Computed values

Li₂NbPO₆ in No. 148; r²SCANh; calculated direct gap Eg,dir 4.629 eV
Cs₂PdH₆ in No. 225; DFT (PBEsol); enthalpy of formation -0.3 eV atom⁻¹
LuInN₂ in No. 141; DFT (PBEsol); calculated band-gap energy 1.1 eV
NaZn₂AlS₄ in No. 121; hybrid DFT (HSE06); calculated band-gap energy 3.6 eV